First-principles data

Formula, Method, Result
gas-phase reaction Ta(CH₃)₃Cl₂ + HI → Ta(CH₃)₂Cl₂I + CH₄, ωB97X-D3(BJ), Ta-I distance (new bond in the first product) 2.62 Å; Ta-I Mayer bond order (new bond in the first product) 1.18; Hirshfeld charge on the Ta in the first product 0.59 e; H-C distance (new bond in the second product) 1.10 Å; H-C Mayer bond order (new bond in the second product) 1.00
the gas-phase ligand exchange TaI5 + SiH(CH3)3 → TaHI4 + SiI(CH3)3, ωB97X-D3(BJ), Ta-I distance (reacting bond in the first reactant) 2.61 Å; Ta-I Mayer bond order (reacting bond in the first reactant) 1.26; Hirshfeld charge on the Ta in the first reactant 0.34 e; Si-H distance (reacting bond in the second reactant) 1.49 Å; Si-H Mayer bond order (reacting bond in the second reactant) 0.94; Hirshfeld charge on the Si in the second reactant 0.36 e